Calculated properties

Compound; Space group; measured; Functional; Remark; Result
ZnTi2B2; Cmmm, no. 65; -; DFT (r2SCAN); -; "density 5.45 g/cm³; energy above competing phases 8 meV/atom; cohesive energy 5.42 eV/atom; states at Fermi level 0.28 per eV per atom"
InMnCaO4; C2, no. 5; -; DFT (r2SCAN); -; "largest atomic moment 3.22 μB; magnetisation 0.00 T; lead of parallel spins over the best other order -11 meV per magnetic atom"
TaFrCl6; F-43m, no. 216; -; HSEsol; -; net moment 0.00 μB/atom
GaNbHfC; P3m1, no. 156; -; DFT (r2SCAN); -; energy of formation -0.67 eV/atom
Cr3F8; C2/m; -; r²SCAN+U; -; volume 14.3 Å³/atom
BeCaC; P42/mmc, no. 131; -; DFT (r2SCAN); -; volume 14.8 Å³/atom
Mn2O3; P-31c; Mn2O3 (cubic, Ia-3): density 4.81 g/cm³ (specific gravity); r²SCAN+U; -; "density 5.07 g/cm³; energy above competing phases 39 meV/atom"
Mo3W3K2Te6; P21/m, no. 11; -; r²SCAN+rVV10; -; calculated least direct gap 0.41 eV
Ba2Na2OTe2; P4/nmm, no. 129; -; r²SCAN+rVV10; -; energy of formation -1.88 eV/atom
NaBF4; P3121, no. 152; NaBF4 (Cmcm): formation enthalpy -1844.7 kJ/mol (298 K); DFT (r2SCAN); -; energy of formation -3.16 eV/atom
V2F9; R-3, no. 148; -; r²SCAN+U; the magnetic order is undecided; net moment 0.09 μB/atom
FeBiLaKO6; C2/c, no. 15; -; r²SCAN+U; -; net moment 0.00 μB/atom